| Crystal | Symmetry | Case | Theory | Remark | Energy of substitution [eV] |
|---|---|---|---|---|---|
| ordered Mg0.25Cd0.5Zn0.25O | C2/m | In dopant on a Cd site, site fraction 1/8 | DFT (r2SCAN) | - | 0.0 |
| MoVSe2Te2 | P3m1 | Sb substituting for Mo, 1 in 4 | rVV10 | - | 3.3 |
| CaF2-type cobalt disilicide | - | Pt dopant on a Si site, site fraction 1/16 | SevenNet-l3i5 (machine-learned potential) | - | 0.8 |
| CuAl2-type AgIn2 | - | Hg dopant on an In site, site fraction 1/16 | DFT (r2SCAN) | - | 0.2 |
| Mg2Rh5GaB2 | P4/mbm | Cl substituting for B, 1 in 8 | AM05 | doubtful: it includes the strain energy of another functional's geometry | 4.4 |
| strontium hafnium oxide (SrHfO3) | Cmcm | Ag dopant on a Sr site (4-fold site), site fraction 1/8 | r2SCAN+D3(BJ) | - | 7.8 |
| PtPdNi6 | P4/mmm | In dopant on a Pd site, site fraction 1/4 | DFT (PBEsol) | - | -0.2 |
| Ta3Ir5 | Cmmm | Ag dopant on an Ir site (site 1 of 3), site fraction 1/20 | PET-OMat-S (machine-learned potential) | - | 1.9 |
| Hf5C4N | C2/m | Mo dopant on a Hf site (site 1 of 3), site fraction 1/15 | SCAN+rVV10 | doubtful: it includes the strain energy of another functional's geometry | 3.1 |
| potassium hexachloromanganate(IV) (K2MnCl6) | Fm-3m | S dopant on a Cl site, site fraction 1/24 | DFT (r2SCAN) | - | 2.7 |
| ordered TiTa0.5Nb0.5O4 | Cm | Cl dopant on an O site (site 1 of 8), site fraction 1/32 | DFT (PBEsol) | doubtful: two programs disagree under PBEsol | 3.2 |
| Cu2ZnSnS4 | Pmn21 | O substituting for S (site 3 of 3), 1 in 16 | DFT (r2SCAN) | - | -0.5 |
| MgFeRh4Al2 | P4/mmm | Si substituting for Al (site 1 of 2), 1 in 8 | DFT (PBEsol) | - | 0.0 |
| TaRh2Zn | I4/mmm | Cu substituting for Rh, 1 in 16 | r2SCAN+SOC | - | 1.7 |
| ordered In0.5Ga0.5Se0.25Te0.75 | P3m1 | Cd dopant on an In site (site 1 of 2), site fraction 1/8 | rev-vdW-DF2 | - | 0.5 |
| SrCaSn2Te4 | P2/m | Ga substituting for Sn (site 1 of 2), 1 in 8 | DFT (r2SCAN) | - | 0.8 |
| Al4Zr2C5 | R-3m | Na substituting for Zr, 1 in 6 | DFT (PBEsol) | - | 6.5 |
| InGa3PSb3 | P1 | Ge substituting for Sb (next to 3 Ga and 1 In), 1 in 12 | PET-MAD-S 1.6 (machine-learned potential) | - | 0.4 |
| RhPt2CuAl8 | P422 | Ni substituting for Pt (next to 8 Al and 2 Cu), 1 in 4 | DFT (PBEsol) | - | 1.0 |
| Tl3TiOF5 | P1 | Sb substituting for Ti, 1 in 4 | DFT (PBEsol) | doubtful: two programs disagree under PBEsol | 6.6 |
| Zr3Sn | Pm-3m | In dopant on a Sn site, site fraction 1/8 | MACE-MPA-0 (machine-learned potential) | - | 0.6 |
| Mg2Pd3Cu3 | Pmmm | Ag dopant on a Cu site (next to 4 Cu, 4 Mg and 4 Pd), site fraction 1/12 | DFT (LDA) | doubtful: it includes the strain energy of another functional's geometry | -0.1 |
| ordered Hf0.375Zr0.5Ti0.125N | R-3m | C dopant on a N site (next to 3 Hf and 3 Zr), site fraction 1/16 | DFT (PBEsol) | - | 1.7 |
| Si4CGe3 | P3m1 | Sn dopant on a C site, site fraction 1/4 | optPBE-vdW | doubtful: it includes the strain energy of another functional's geometry | -2.6 |
| In5Al2N3As4 | R3m | Sn substituting for In (site 5 of 5), 1 in 15 | r2SCAN+SOC | doubtful: it includes the strain energy of another functional's geometry | 0.4 |
| V2GaC MAX phase | - | Se dopant on a C site, site fraction 1/8 | hybrid DFT (HSE06) | doubtful: it includes the strain energy of another functional's geometry | 4.3 |
| LaIrAl2 | R3m | Ni dopant on an Al site (site 2 of 2), site fraction 1/16 | DFT (PBEsol) | - | 0.3 |
| Ti2Ag | I4/mmm | Li substituting for Ag, 1 in 9 | SG4 | doubtful: it includes the strain energy of another functional's geometry | 0.5 |
| In6Ga2As7Sb | Cm | Ge substituting for In (site 2 of 6), 1 in 18 | DFT (r2SCAN) | doubtful | 1.3 |
| NbPt9Ga2 | P4/mmm | Ge substituting for Ga, 1 in 4 | PET-OMAD-S (machine-learned potential) | - | 0.8 |
| BaMgTe2O7 | Ama2 | Se dopant on an O site (site 1 of 5), site fraction 1/28 | r2SCAN+D3(BJ) | doubtful: it includes the strain energy of another functional's geometry | 3.1 |
| GeSb2Te4 | R3m | Si substituting for Ge, 1 in 4 | optB88-vdW | doubtful: it includes the strain energy of another functional's geometry | 0.6 |